First-principles data

At the hybrid DFT (HSE06) level, neutral interstitial Ga (Ga_i) in monoclinic GaIn5N4As2 (space group No. 8) (cell size N_atoms = 24) shows a density of states N(E) averaged over approximately EF ± 0.4 eV of 0.099 states/eV per atom.